Computed values

compound	space group	case	functional	remark	surface energy per unit area [J/m²]
BaRu2Ge2(001) surface	I4/mmm	-	r²SCAN	-	0.84
ScOF(011) surface	Fddd	-	r²SCAN	-	0.85
BaLaRh2Si2(001) surface	Pmma	-	r2SCAN+rVV10	perhaps lowered by a distortion	0.65
Pd2TlPb4Bi	Cc	(100) surface	r2SCAN+rVV10	-	0.43
ordered Hg0.5Cd0.5O(010) surface	C2/m	-	r2SCAN+rVV10	-	0.97
Sr2O(O2)	P4/mmm	(110)-oriented surface	r2SCAN+rVV10	perhaps lowered by a distortion	0.77
hexagonal YbCu5(0001) surface	-	-	r²SCAN	-	1.52
LaWN3(010) surface	Pna2_1	-	r2SCAN+rVV10	-	1.70